We ran DD-RSH-CAM on Mn in an interstitial position in ZB gallium(III) arsenide and found that its dNN(Mn–As) at q = +2 is 2.53 Å and its dNN(Mn–As) at q = +1 is 2.46 Å. We ran HSE on Mn on the In site in zinc blende indium(III) arsenide and found that its dNN(Mn–As) at q = 0 is 2.53 Å, its magnitude of the Mn displacement from its lattice site for defect charge 0 is 0.06 Å, its dNN(Mn–As) at q = -1 is 2.55 Å and its magnitude of the Mn displacement from its lattice site for defect charge -1 is 0.07 Å.